Calculated properties

| Formula | System | Method | Remark | Initial-state Ga 1s core-level binding energy shift relative to the Ga average in the defect-free film [eV] | Defect-induced initial-state shift in the Ga 1s binding energy of the same atom [eV] |
|---|---|---|---|---|---|
| low-density non-crystalline InGaZnO4 (mass density 5.53 g/cm³) | Ga atom (bonded to 4 O; 3.87 Å from the defect) at an O vacancy (charge +2; the missing O was bonded to 3 Ga and 1 Zn; nearest metals Ga at 2.1 Å, Zn at 2.3 Å, Ga at 2.4 Å, Ga at 2.4 Å and Ga at 3.1 Å) | r²SCAN | not checked against measurements; a learned potential made the glass; without the cell's charged background, about 0.2 eV higher per unit of positive charge; with the core hole its sign may differ | 0.43 | 0.25 |
| amorphous Ga2O3 | Ga atom (bonded to 4 O; 2.69 Å from the defect) at interstitial H (charge +1; as a hydroxyl; nearest metals Ga at 2.4 Å, Ga at 2.5 Å, Ga at 2.6 Å, Ga at 2.6 Å and Ga at 2.7 Å) | r²SCAN | not checked against measurements; a learned potential made the glass; without the cell's charged background, about 0.2 eV higher per unit of positive charge; with the core hole its sign may differ | 0.16 | 0.28 |